First-principles data

InGaZnO4 quenched into the amorphous state at 3 K ps⁻¹, O atom (bonded to 1 In, 1 Ga and 1 Zn; 2.63 Å from the defect) at an O vacancy holding one H (charge +1; as H on metal; the missing O was bonded to 1 In, 1 Ga and 2 Zn; nearest metals Ga at 1.9 Å, Zn at 2.1 Å, Zn at 2.5 Å, In at 2.6 Å and Ga at 3.5 Å) by LAK on r2SCAN geometries (remark: such values missed their lab check; a learned potential made the glass) -> ¹⁷O C_Q 5.89 MHz